First-principles data

At the DFT-r2SCAN level, the Fe-Ga compound FeGa3 [P42/mnm] shows a 3d-projected electron count per Fe site in the occupied bands of 7.1, a centroid of the occupied Fe 3d PDOS (E_VBM = 0) of -1.31 eV, a 4s-projected electron count per Ga site in the occupied bands of 1.1, a centroid of the occupied Ga 4s PDOS (E_VBM = 0) of -5.88 eV, a 4p-projected electron count per Ga site in the occupied bands of 2.0 and a centroid of the occupied Ga 4p PDOS (E_VBM = 0) of -3.60 eV. At the r2SCAN+rVV10 level, C18H19N [C2] shows an average partial charge on carbon by Bader partitioning of 0.04 e, an average partial charge on hydrogen by Bader partitioning of 0.03 e and an average partial charge on nitrogen by Bader partitioning of -1.30 e. According to DFT-r2SCAN, SrCu(OH)4·H2O [P2/c] has a first-neighbor distance r(O–H) of 0.96 angstrom, a first-neighbor distance r(Cu–O) of 1.92 angstrom and a first-neighbor distance r(Sr–O) of 2.55 angstrom. At the DFT-r2SCAN level, the scandium zirconium rhodium silicide Sc2ZrRh5Si2 [P4/mbm] shows a reflectance dip wavelength of 520 nm and a R at the reflectance dip of 45 %. At the r2SCAN+rVV10 level, HgInSBr [P3m1] shows a valence-band separation E_v1 − E_v2 of 0.63 eV. At the DFT-r2SCAN level, La8MgCo2 [C2/m] shows a first-neighbor distance r(La–Co) of 2.64 angstrom and a first-neighbor distance r(Mg–Co) of 2.88 angstrom. According to r2SCAN+rVV10, PoAt2Br6 [C2/c] has an average Bader volume of Po of 22.3 Å^3, an average Bader volume of At of 45.2 Å^3 and an average Bader volume of Br of 38.8 Å^3. According to DFT-r2SCAN, the Hf-Pd-Cu compound HfPd9Cu2 [P4/mmm] has an intensity reflection coefficient at 450 nm of 59 %, an intensity reflection coefficient at 550 nm of 56 %, an intensity reflection coefficient at 633 nm of 60 % and an intensity reflection coefficient at 650 nm of 60 %.